According to r2SCAN+rVV10, alpha-PdCl₂ has an electron density-of-states effective mass of 2.2 m_0, a Nc at 300 K of 8e+19 per cm³, an E_CB2 − E_CB1 of 0.33 eV, a hole effective mass mh* of 2.3 m_0, a mdh* of 3.3 m_0 and an effective density of states at the valence band edge at 300 K of 1.5e+20 per cm³.

At the r2SCAN+rVV10 level, triclinic C₁₂H₂₁CuN₂Si [P1̄] shows an electron density-of-states effective mass of 4.7 m_0, a Nc at 300 K of 2.6e+20 per cm³, an E_CB2 − E_CB1 of 0.08 eV, a hole effective mass mh* of 35 m_0, a mdh* of 15 m_0 and an effective density of states at the valence band edge at 300 K of 1.4e+21 per cm³.

At the DFT-r2SCAN level, monoclinic Sr₂Cu₂ZrSe₅ [C2/m] shows an electron density-of-states effective mass of 0.64 m_0, a Nc at 300 K of 1.3e+19 per cm³, an E_CB2 − E_CB1 of 1.17 eV, a hole effective mass mh* of 0.73 m_0, a mdh* of 0.83 m_0 and an effective density of states at the valence band edge at 300 K of 1.9e+19 per cm³.

At the r2SCAN+rVV10 level, orthorhombic Ba₂OBr₂ [Ibam] shows an electron density-of-states effective mass of 0.59 m_0, a Nc at 300 K of 1.1e+19 per cm³, an E_CB2 − E_CB1 of 0.85 eV, a hole effective mass mh* of 3.6 m_0, a mdh* of 6.4 m_0 and an effective density of states at the valence band edge at 300 K of 4e+20 per cm³.

According to r2SCAN+U, Bi₁₂CoO₂₀ sillenite has an electron density-of-states effective mass of 2.8 m_0, a Nc at 300 K of 1.2e+20 per cm³, a separation between the lowest conduction band and the next one of the same spin of 0.00 eV, an energy of the opposite-spin conduction band minimum above the CBM of 1.30 eV, a hole effective mass mh* of 1.4 m_0 and a mdh* of 1.7 m_0.

At the DFT-r2SCAN level, monoclinic CsCOF₃ [P2₁/c] shows an electron density-of-states effective mass of 0.55 m_0, a Nc at 300 K of 1e+19 per cm³, an E_CB2 − E_CB1 of 1.04 eV, a hole effective mass mh* of 45 m_0, a mdh* of 29 m_0 and an effective density of states at the valence band edge at 300 K of 4e+21 per cm³.

At the r2SCAN+rVV10 level, C12H8CuI2N2O4 [P21/c] shows an electron density-of-states effective mass of 12 m_0, a Nc at 300 K of 1.1e+21 per cm³, a separation between the lowest conduction band and the next one of the same spin of 0.28 eV, a hole effective mass mh* of 26 m_0, a mdh* of 9.6 m_0 and an effective density of states at the valence band edge at 300 K of 7.5e+20 per cm³.

At the r2SCAN+rVV10 level, monoclinic Rb₃Y₂US₆ [C2/m] shows an electron density-of-states effective mass of 0.72 m_0, a Nc at 300 K of 1.5e+19 per cm³, a separation between the lowest conduction band and the next one of the same spin of 0.47 eV, an energy of the opposite-spin conduction band minimum above the CBM of 0.16 eV, a hole effective mass mh* of 8.6 m_0 and a mdh* of 6.7 m_0.

At the DFT-r2SCAN level, triclinic BaBi₆O₄(AsO₄)₄ [P1̄] shows an electron density-of-states effective mass of 2.0 m_0, a Nc at 300 K of 7e+19 per cm³, an E_CB2 − E_CB1 of 0.06 eV, a hole effective mass mh* of 5.5 m_0, a mdh* of 7.9 m_0 and an effective density of states at the valence band edge at 300 K of 5.6e+20 per cm³.

According to DFT-r2SCAN, CuAs2 [P21/c] has an electron density-of-states effective mass of 0.60 m_0, a Nc at 300 K of 1.2e+19 per cm³, an E_CB2 − E_CB1 of 0.00 eV, a hole effective mass mh* of 0.40 m_0, a mdh* of 1.7 m_0 and an effective density of states at the valence band edge at 300 K of 5.5e+19 per cm³.

According to r2SCAN+rVV10, triclinic C₉H₁₂LiNO₃ [P1̄] has an electron density-of-states effective mass of 5.3 m_0, a Nc at 300 K of 3.1e+20 per cm³, an E_CB2 − E_CB1 of 0.07 eV, a hole effective mass mh* of 7.8 m_0, a mdh* of 10 m_0 and an effective density of states at the valence band edge at 300 K of 8.1e+20 per cm³.

At the r2SCAN+U+rVV10 level, trigonal CsCoSbCl₆ [P312] shows an electron density-of-states effective mass of 13 m_0, a Nc at 300 K of 1.2e+21 per cm³, a separation between the lowest conduction band and the next one of the same spin of 0.60 eV, an energy of the opposite-spin conduction band minimum above the CBM of 0.99 eV, a hole effective mass mh* of 14 m_0 and a mdh* of 13 m_0.